Calculated properties

[PBEsol] rhombohedral Co2Al3 (No. 166), (10-11) surface, 4.7 Å film: surface energy per unit area = 1.75 J/m^2